DFT results

At the r2SCAN ΔSCF on r2SCAN+rVV10 geometries level, a surface Ru atom (bonded to 6 Al and 4 Ru, and to N of the adsorbate; 0.1 Å above the adsorbate-free surface's top heavy atom) beside intact adsorbed aniline on bare RuAl(110) (coverage 1.00 per nm²) (remark: its lab check passed, but had no case like this) shows a Ru 3d5/2 binding energy shift relative to the substrate peak of 0.12 eV, a Ru 3d5/2 CLS in the initial-state approximation, relative to the substrate peak of 0.22 eV and a final-state component of the Ru 3d5/2 CLS (referenced to the substrate line) of -0.10 eV. At the r2SCAN+rVV10 level, a surface Ir atom (bonded to 9 Ir, and to 2 N of the adsorbate; 0.3 Å above the adsorbate-free surface's top heavy atom) beside the adsorbed product of the step N2H4 → NH2* + NH2* (N2H4 dissociates at its N-N bond) on pristine iridium (111) substrate (coverage = 0.98/nm2) (remark: the product may have lower forms) shows a shortest Ir-Ir bond distance of 2.70 angstrom, a d_max(Ir–Ir) of 2.97 angstrom and a length of the Ir-N bond to the adsorbed species of 2.10 angstrom.